Simulation summary

Within MACE-MPA-0 (machine-learned potential), cubic MgIrAgIn (F-43m) is found to have a K_0 of 120 GPa.
Within PBEsol, orthorhombic BaCaF4 (Cmc21) is found to have a K_0 of 47 GPa.
monoclinic AlPSe3 (C2/m) was studied in r2SCAN+D3(BJ), where its K_0 equals 22 GPa.
Within PET-OMat-S (machine-learned potential), Sc3TiGa2Co6 (Immm) is found to have a K_0 of 139 GPa.
Within PBEsol, tetragonal LaTaGe (P4/nmm) is found to have a K_0 of 81 GPa.
Within PBEsol, tetragonal TaAgAl2 (P4/mmm) is found to have a K_0 of 135 GPa.
tetragonal Cu3SbTe4 (I-42m) was studied in PBEsol, where its K_0 equals 58 GPa.
monoclinic Ni2InF8 (C2/m) was studied in rVV10 (remark: not the ground state; doubtful), where its K_0 equals 75 GPa.
hexagonal Mo6As5P (P-62m) was studied in PBEsol, where its K_0 equals 207 GPa.
tetragonal CoIn2 (I4/mcm) was studied in r2SCAN (remark: doubtful), where its K_0 equals 101 GPa.
Within PET-OMat-S (machine-learned potential), monoclinic LuTaSe4 (C2/c) is found to have a K_0 of 59 GPa.
tetragonal SrMgAg (I4/mmm) was studied in PBEsol, where its K_0 equals 33 GPa.
Within PET-MAD-S 1.6 (machine-learned potential), monoclinic RbK4F5 (C2/m) is found to have a K_0 of 34 GPa.
tetragonal VCo3Ga4 (P4/mmm) was studied in MACE-MPA-0 (machine-learned potential), where its K_0 equals 159 GPa.
monoclinic Li2LaInTe4 (P2/m) was studied in PBEsol, where its K_0 equals 33 GPa.
trigonal Al3AsSb2 (P-3m1) was studied in PET-MAD-S 1.6 (machine-learned potential), where its K_0 equals 72 GPa.